At the scalar-relativistic r2SCAN level, an isolated pair of neutral He and I atoms (lowest electronic state found, relative to the separate atoms) (remark: not checked against measurements) shows an interaction energy (0.1 Å apart) of 7090.7 eV, an interaction energy (0.125 Å apart) of 4906.0 eV, an interaction energy (0.15 Å apart) of 3590.2 eV, an interaction energy (0.2 Å apart) of 2148.8 eV, an interaction energy (0.25 Å apart) of 1384.0 eV and an interaction energy (0.3 Å apart) of 925.7 eV.
At the PBEsol level, Hf₀.₇₅Zr₀.₂₅O₂ in the monoclinic P21/c structure with 4.69% O-site vacancies, uncompensated (stress-free, Hf₂₄Zr₈O₆₁ SQS supercell, one configuration) (remark: not checked against measurements) shows an energy relative to the polar Pca21 phase of -44.9 meV per formula unit.
At the r2SCAN + Boltzmann transport with a constant mean free path level, the Mo-Pt compound MoPt [Pmma] (DFT-r2SCAN optimised structure, b0 < a0 < c0) (remark: not checked against measurements) shows a transverse orbital magnetoresistance Δρ/ρ (averaged over three axes, with field times mean free path at 100 T nm) of 0.70 %, a transverse orbital magnetoresistance Δρ/ρ (averaged over three axes, with field times mean free path at 1000 T nm) of 25 %, a longitudinal orbital magnetoresistance Δρ/ρ (averaged over three axes, with field times mean free path at 100 T nm) of 0.23 % and a longitudinal orbital magnetoresistance Δρ/ρ (averaged over three axes, with field times mean free path at 1000 T nm) of 5.3 %.
At the LAK on r2SCAN geometries level, an H atom (of a hydroxyl; nearest O at 0.971 and 2.50 Å; its O has Zn at 2.00 Å (which has 4 O), In at 2.33 Å (5 O), In at 2.48 Å (4 O)) at interstitial H (charge -1; as a hydroxyl; nearest metals Zn at 2.5 Å, In at 2.8 Å, Ga at 2.9 Å, In at 2.9 Å and Ga at 3.5 Å) in amorphous InGaZnO4 of low density (4.75 g/cm³) (remark: such values missed their lab check, which had only other elements; a learned potential made the glass; it may ionize in a larger cell; metals trap two of the electrons, and in HSE06 such forms are almost never as stable as charge +1; includes a lasting rearrangement of the glass) shows a quadrupole coupling C_Q of ²H of 0.291 MHz and a field-gradient asymmetry η of 0.03.
According to ωB97M(2)//PBE0-D3(BJ), the gas-phase reaction Ru(PhEt)(cod) → Ru(cod) + PhEt (PhEt: ethylbenzene, cod: 1,5-cyclooctadiene) (remark: not checked against measurements; far from the other functionals) has a bond dissociation enthalpy at 298 K of 308.6 kJ/mol.
According to r2SCAN+rVV10, one H2S molecule on free-standing graphene with a six-atom hole (one ring) whose 6 rim atoms each carry one H (in its physisorption well) has a shortest distance from the molecule's S to the sheet's H of 3.09 Å, a longest S-H bond length in the molecule of 1.343 Å, a largest displacement of an atom of the sheet of 0.17 Å and a net spin moment of 0.00 μB.
At the r2SCAN level, the Zr-Ir compound ZrIr [Cmcm] (remark: not checked against measurements) shows a ballistic conductance per area (across the (001) plane) of 0.357 ×10¹⁵ S/m², a ballistic conductance per area (across the (100) plane) of 0.613 ×10¹⁵ S/m², a ballistic conductance per area (across the (010) plane) of 0.210 ×10¹⁵ S/m², a ballistic conductance per area (across the (110) plane) of 0.606 ×10¹⁵ S/m², a ballistic conductance per area (across the (101) plane) of 0.552 ×10¹⁵ S/m² and a ballistic conductance per area (across the (011) plane) of 0.351 ×10¹⁵ S/m².
At the r2SCAN+rVV10 level, the reaction BH3(g) → BH2* + H* (dissociative adsorption) at the two atoms of one dimer (bare Si and bare Si) on clean Si(001)-2×1, with one Sb atom in the nearest like top site that isn't bonded to the site (2.36 nm² cell) shows a B-Si distance at the transition state (a bond that the reaction forms) of 1.97 Å, a H-Si distance at the transition state (a bond that the reaction forms) of 1.53 Å, a B-H distance at the transition state (a bond that the reaction breaks) of 1.90 Å and a lower bound on the transition state's imaginary frequency of 297 cm-1.